Simulation summary

At the r2SCAN level, AlOF (Pnma) shows a ΔEf of -3.48 eV atom⁻¹.
According to r2SCAN+rVV10, SrGeSe2 (Pnma) has a ΔEf of -1.22 eV atom⁻¹.
At the r2SCAN level, TiMo3 (Immm) shows a ΔEf of -0.13 eV atom⁻¹.
According to r2SCAN+rVV10, rock-salt LaBi has a ΔEf of -1.30 eV atom⁻¹. Measurements on it find a formation enthalpy of -53 kcal/mol (NaCl type).
At the r2SCAN+rVV10 level, Ba2GeTe2Se2 (P2_1/m) shows a ΔEf of -1.45 eV atom⁻¹.
According to r2SCAN, Ni2ZrGe (Pnma) has a ΔEf of -0.60 eV atom⁻¹.
At the r2SCAN+rVV10 level, CsSO2F (P2_1/m) shows a ΔEf of -1.96 eV atom⁻¹.
According to r2SCAN+rVV10, Sc5GaTe4 (R-3m) has a ΔEf of -1.19 eV atom⁻¹.
At the r2SCAN level, Sc4C2S (Cmcm) shows a ΔEf of -1.09 eV atom⁻¹.
According to r2SCAN, Zr2Mn3Ni (R-3m) has a ΔEf of -0.25 eV atom⁻¹.
At the r2SCAN+rVV10 level, Y3Zr2N4 (P-3m1) shows a ΔEf of -1.80 eV atom⁻¹.
At the r2SCAN level, Li2CuSn (F-43m) shows a ΔEf of -0.33 eV atom⁻¹.
At the r2SCAN level, MoNi9Ga2 (P4/mmm) shows a ΔEf of -0.21 eV atom⁻¹.
According to r2SCAN+rVV10, Sc4GaTe3 (Pm-3m) has a ΔEf of -1.11 eV atom⁻¹.
At the r2SCAN level, HfZrC (C2/m) shows a ΔEf of -0.72 eV atom⁻¹.
At the r2SCAN level, Ca5As4P4 (C2/m) shows a ΔEf of -1.05 eV atom⁻¹.
According to r2SCAN+rVV10, Sr3(AsO4)2 (R-3m) has a ΔEf of -2.58 eV atom⁻¹. In experiments on it, the formation enthalpy is -800.7 kcal/mol (single crystal, 298 K).
According to r2SCAN, TiTaSi (Fddd) has a ΔEf of -0.68 eV atom⁻¹.
According to r2SCAN, YCu2Ge2 (I4/mmm) has a ΔEf of -0.55 eV atom⁻¹.
At the PBEsol level, HfSn (P2_13) shows a ΔEf of -0.34 eV atom⁻¹.
At the r2SCAN level, EuOsSi2 (P2_1/m) shows a ΔEf of -0.66 eV atom⁻¹.
According to r2SCAN, LuBi3O6 (R-3) has a ΔEf of -1.86 eV atom⁻¹.
At the r2SCAN level, Mo2CuAl5 (P4/mmm) shows a ΔEf of -0.31 eV atom⁻¹.
According to r2SCAN+rVV10, wurtzite CdTe (P63mc) has a ΔEf of -0.51 eV atom⁻¹. When CdTe (zincblende, F-43m) is measured, the formation enthalpy is -100 kJ/mol.